First-principles data

hexagonal Sm₃AgSiS₇ (space group P6₃)
functional: r2SCAN
max. phonon frequency: 569 1/cm
highest Γ-point LO phonon wavenumber: 569 1/cm
mean vibrational frequency: 211 1/cm
Debye temperature from the mean phonon frequency: 406 K
widest gap in the phonon density of states: 94 1/cm
zero-point energy correction: 39.3 meV atom⁻¹

orthorhombic BaMgTe₂O₇ (space group Ama2)
functional: r2SCAN
max. phonon frequency: 813 1/cm
highest Γ-point LO phonon wavenumber: 813 1/cm
mean vibrational frequency: 358 1/cm
Debye temperature from the mean phonon frequency: 686 K
widest gap in the phonon density of states: 0 1/cm
zero-point energy correction: 66.5 meV atom⁻¹